* SnCdMgF6 in P312, no. 149: r²SCAN electron effective mass 0.67 m_0
* ordered Ag3In0.5Ga0.5 in R-3, no. 148: r²SCAN EFG Vzz (Ag) 3.48 ×10²¹ V/m², ηQ(Ag) 0.67, EFG Vzz (In) 11.0 ×10²¹ V/m², ηQ(In) 0.01, In quadrupolar coupling magnitude 206 MHz, highest In NQR frequency 34.3 MHz
* CeCaNaBr6 in P-31c, no. 163: HSE06 computed minimum direct band gap 4.82 eV
* RbNbAs2O8 in C2/m, no. 12: r²SCAN+SOC VB spin splitting 0.00 meV, valence-band spin-splitting coefficient α 0.00 eV Å, spin-splitting energy ΔE (CB) 0.00 meV, spin-splitting parameter α of the conduction band 0.00 eV Å
* WNb2Ta3 in Imma, no. 74: r²SCAN dip position in the reflection spectrum 550 nm, reflectivity at the dip wavelength 46 %
* V5Pb2O12 in P2/c, no. 13: r²SCAN+U dNN(V–O) 1.61 Å, dNN(Pb–O) 2.45 Å
* UNaRb2Cl8 in P2/m, no. 10: r²SCAN+U hole effective mass along [10−1] 4.6 m_0
* Fe5W in P4/mmm, no. 123: r²SCAN atomic volume 12.2 Å^3/atom
* Fe23O25 in P-1: r²SCAN+U electron DOS effective mass 21 m_0, effective DOS Nc (T = 300 K) 2.4e+21 cm^-3, energy separation to the next conduction band of the same spin 0.05 eV, energy offset to the CBM of the other spin channel 0.01 eV, mh* 50 m_0, mh* (DOS) 9.9 m_0
* Au2O6S in Pc, no. 7: r²SCAN electron effective mass along b 2.6 m_0, electron effective mass at 20° from the normal to the bc plane 4.9 m_0, effective electron mass at 15° to the [10−1] direction 15 m_0
* Pb5P3O12F in P6_3/m, no. 176: r²SCAN B/G 2.62, speed of sound (longitudinal) 3.95 km s⁻¹, transverse elastic wave velocity vt 1.99 km s⁻¹, average sound speed v_avg 2.23 km s⁻¹, characteristic Debye temperature Θ 269 K, κL,min 0.73 W/(m·K)
* InScBa2O6 in Fm-3m, no. 225: r²SCAN avg. Im ε_inter for λ from 800 to 2500 nm 4.2